First-principles data

At the r2SCAN level, a (001) slab of VTi<sub>2</sub>N<sub>3</sub> (space group I4/mmm) (18.8 Å film) shows a work function of 3.0 eV.
At the rSCAN level, the (001) surface of BaSi (space group Cmcm) (10.2 Å film) shows a work function of 2.6 eV.
At the LDA level, a (100) slab of ZrHfC (space group Pmn2<sub>1</sub>) (5.0 Å film) shows a work function of 3.6 eV.
At the PBEsol level, a (010) film of NiSi2P3 (about 11 Å thick (on the ordered crystal's own axes)) shows a work function of 5.5 eV.
According to PBEsol, a (100) slab of MnP-type PtSi (8.4 Å film) has a work function of 5.0 eV. Measurements on PtSi (Pnma) find a work function of 5.4 eV (300 K).
At the r²SCAN+D4 level, a (001) slab of In (space group Im-3m) (5.6 Å film) shows a work function of 4.2 eV. As measured, In (I4/mmm) has a work function of 4.09 eV (polycrystal, photoelectric effect).
At the r2SCAN level, a (001) slab of OsSbSe (space group P2<sub>1</sub>/c) (11.8 Å film) shows a work function of 4.7 eV.
At the HSE06+D3(BJ) level, a (010)-oriented slab of CaSb<sub>2</sub> (about 9 Å thick, with La for the outermost Ca) (remark: doubtful: this k-mesh is coarse for a metal) shows a work function of 3.9 eV.
At the PBEsol level, a (0001)-oriented slab of Ag<sub>3</sub>Au (about 9 Å thick, with Pt for the outermost Ag) shows a work function of 5.6 eV.
At the PBEsol level, the (001) surface of Al2Cu (space group P2/m) (19.6 Å film) shows a work function of 4.3 eV.
According to PBEsol, the (110) surface of TaNbC2 (space group P4/mmm) (6.7 Å film) has a work function of 3.6 eV.
At the LDA level, a (111)-oriented slab of Al (about 12 Å thick) shows a work function of 4.2 eV.
At the r2SCAN level, a (110) slab of rock-salt BiY (space group Fm-3m) (6.6 Å film) shows a work function of 3.9 eV.
At the PW91 level, a (100) slab of IrTiSi<sub>2</sub> (space group Pmn2<sub>1</sub>) (7.9 Å film) shows a work function of 4.6 eV.
According to LDA, a (101) slab of Fe<sub>2</sub>B (space group I4/mcm) (6.4 Å film) has a work function of 4.3 eV. In experiments on Fe2B (I4/mcm), the work function is 3.3 eV.
According to PBEsol, the (110) surface of TiRu2Al (space group P4/mmm) (6.4 Å film) has a work function of 4.7 eV.
According to LDA, a 2D form of C (space group R-3m) (2 layers) has a work function of 4.6 eV. Experiment gives C (graphene) a work function of 4.5 eV (monolayer, pristine, undoped).
At the LDA level, a (100) slab of Ni<sub>3</sub>Ru (space group Pmmn) (8.2 Å film) shows a work function of 5.5 eV.
At the r2SCAN level, a (100) slab of Mo<sub>3</sub>W (space group C2/m) (8.9 Å film) shows a work function of 4.7 eV.
According to PBE, a 2D form of FeCl<sub>2</sub> (space group R-3m) (1 layer) has a work function of 5.1 eV.
At the PBE level, a (010) slab of RbCs<sub>2</sub> (space group Fmmm) (18.9 Å film) shows a work function of 2.0 eV.
At the LDA level, a (100) slab of Al<sub>4</sub>ZnPt (space group I422) (9.2 Å film) shows a work function of 4.3 eV.
According to r2SCAN, a (001) slab of rutile RuO<sub>2</sub> (10.8 Å film) has a work function of 4.4 eV. Experimentally, RuO2 (tetragonal, P42/mnm) has a work function of 5.2 eV.
At the PBE level, a (11-20) slab of Nb<sub>3</sub>TaN<sub>4</sub> (space group P-6m2) (4.4 Å film) shows a work function of 3.7 eV.
At the r2SCAN level, a (001) slab of Hf<sub>3</sub>CN<sub>2</sub> (space group Immm) (19.3 Å film) shows a work function of 2.7 eV.
According to PBEsol, a (010) slab of BiPb (space group P2<sub>1</sub>/m) (9.0 Å film) has a work function of 4.0 eV.
According to PBE+D3(BJ), a (111) film of LiCd (about 8 Å thick, with In for the outermost Cd) has a work function of 4.2 eV.
At the PBE level, a (0001) slab of C40 NbSi<sub>2</sub> (space group P6<sub>4</sub>22) (4.4 Å film) shows a work function of 4.3 eV. In the lab, NbSi2 (P6222) shows a work function of 4.19 eV (298 K).
According to PBE, a (001)-oriented slab of Au<sub>2</sub>Sc (about 13 Å thick, with Cu for the outermost Au) has a work function of 4.5 eV.
According to PBEsol, a sheet of TaSeTe (space group R3m) (1 layer) (remark: doubtful) has a work function of 5.3 eV.
At the PBE level, a (001) film of ScSe (about 8 Å thick, with Pb for the outermost Sc) shows a work function of 3.1 eV.
At the r2SCAN level, a (001)-oriented slab of Ti<sub>3</sub>O<sub>5</sub> (about 10 Å thick, with W for the outermost Ti) shows a work function of 4.4 eV.